At the PBEsol level, diffusion of the Si vacancy along the Σ11 (113)[1-10] symmetric tilt grain boundary in fluorite CoSi2 (remark: not checked against measurements) shows a segregation energy from the same defect in bulk CoSi2 (negative if bound) of -1.66 eV.
According to RPBE, diffusion of the Si self-interstitial along the coincidence interface of Si-terminated CoSi2(111) with Ru(0001) (matched at 7:13 surface cells, rotated by 5.2°, Ru strained by 2% and 2%) (remark: the same calculation in r2SCAN missed its lab check; an idealized interface; metastable, as the host can rebuild around the defect; the defect's lowest form includes an antisite, and might come apart) has a segregation energy from the same defect in bulk CoSi2 (negative if bound) of -1.50 eV.